Simulation summary

When NiCl* → Ni* + Cl* on Si-terminated NiSi2(111) is calculated with r2SCAN+rVV10//rev-vdW-DF2 (remark: this method puts whole depositions too far uphill), the surface reaction energy ΔE, each adsorbate in its own cell is -0.27 eV. When the reaction HfCp(NMe2)3 → C11H22HfN3* + H* (by C-H scission; HfCp(NMe2)3 = (cyclopentadienyl)tris(dimethylamido)hafnium) at a full inhibitor layer of benzaldehyde (bound by benzaldehyde → C7H5O* + ½ H2; 2.5 per nm²) on Ru (0001), bare (in-plane cell area 1.57 nm²) is calculated with r2SCAN+rVV10 (remark: not checked against measurements; a product has no bond to the surface, and might desorb), the adsorbed-product state energy with respect to the isolated reactants is -0.16 eV.